ScAlN$_{2}$ (P3m1), in the InAlN$_{2}$ lattice | PBEsol (remark: doubtful) | m$_{e}$*: 0.89 m_0
Mg$_{2}$Al$_{2}$O$_{5}$ (P$\bar{1}$) | r2SCAN | m$_{e}$*: 0.41 m_0
ZrCuSi$_{2}$ (P4/nmm) | LDA | average volume per atom: 14.8 Å³/atom
BaTiO$_{3}$ (Pm$\bar{3}$m), in the BaSnO$_{3}$ lattice | PBEsol | ν$_{VRH}$: 0.192 | speed of sound (longitudinal, polycrystalline): 6.308 km s⁻¹ | transverse sound velocity v$_{t}$ of the polycrystalline aggregate: 3.893 km s⁻¹ | Debye temperature from elastic wave velocities: 530.3 K; vs experiment: unstrained BaTiO3 (P4mm): Poisson's ratio = 0.31 (ceramic, density 5.5 g/cm3), longitudinal speed of sound = 5.47 km/s (thickness mode of piezoelectric plate), transverse speed of sound = 3.03 km/s (density 5.5 g/cm3)